Computed values

* C18H16O2 in P2_1/c, No. 14: r²SCAN+rVV10 mean C Bader volume 9.4 Å³, mean H Bader volume 6.3 Å³, mean O Bader volume 19.0 Å³
* C12H8N6 in P21/c: r²SCAN+rVV10 2p orbital population per C atom (occupied states) 2.7, occupied C 2p band center relative to the valence band maximum -5.23 eV, 1s orbital population per H atom (occupied states) 0.7, occupied H 1s band center relative to the valence band maximum -5.94 eV, 2p orbital population per N atom (occupied states) 3.3, occupied N 2p band center relative to the valence band maximum -4.19 eV
* C1 Si2 Ti2 Y2 in I4/mmm, No. 139: DFT (r2SCAN) volume-specific absorption cross-section σ_abs/V of a small sphere in H₂O (400–700 nm) 14 μm²/μm³, volume-specific absorption cross-section σ_abs/V of a small sphere in H₂O (700–1350 nm) 4.4 μm²/μm³
* Si6 V2 W1 in C222, No. 21: DFT (r2SCAN) principal EFG component Vzz at the V site -2.66 ×10²¹ V/m², ηQ(V) 0.23, magnitude of the V quadrupole coupling constant 3.34 MHz, position of the highest-frequency peak in the vanadium NQR spectrum 0.713 MHz, principal EFG component Vzz at the W site -8.89 ×10²¹ V/m², ηQ(W) 0.04
* RbIF6 in R-3: DFT (r2SCAN) mean Rb Bader volume 25.8 Å³, mean I Bader volume 11.8 Å³, mean F Bader volume 16.2 Å³
* Au1 F8 H2 Tl1 in P-1, No. 2: r²SCAN + SOC hole-band spin splitting 0.00 meV, linear-in-k valence-band spin-splitting parameter 0.00 eV Å, conduction-band spin splitting 0.00 meV, k-linear conduction-band spin-splitting coefficient 0.00 eV Å
* Br2 H6 Mg1 N2 in Pnma, No. 62: hybrid DFT (HSE06) calculated band gap 5.60 eV
* B2 Mg2 Rh5 Si1 in P4/mbm, No. 127: DFT (r2SCAN) modulus of elasticity in shear 107 GPa, E 276 GPa, lateral contraction ratio ν 0.29, mass density 8.23 g/cc, B 218 GPa, AU 0.18